Within DFT-PBEsol, Ba3Pb3Ta4S16 (space group C2/m) is found to have a formation energy of -1.1 eV atom⁻¹.

Within DFT-PBEsol, Ag$_3$YBr$_6$ (space group Fm$\bar{3}$m) is found to have a formation energy of -0.6 eV atom⁻¹.